DFT results

crystal, space group, case, functional, result
Fe2PAsSe6, Cm, -, rev-vdW-DF2, V/N 20.6 Å3/atom
BaHfS3, I4/mcm, -, MACE-MPA-0 (machine-learned potential), E − E(P4mm) -21.27 meV per atom
Pb2SnTiO6, Fm-3m, "biaxial ε∥ = -0.75%, (001) plane", PBEsol+U, direction-averaged hole mass mh (harmonic mean) 0.505 m_0; strain energy 1.453 meV per atom; mean in-plane normal stress in the tension-positive convention -2.520 GPa
SrHfSe6, -, ultrathin sheet, DFT (PBEsol), average DOS within approximately ±0.2 eV of the Fermi level 0.324 states/eV per atom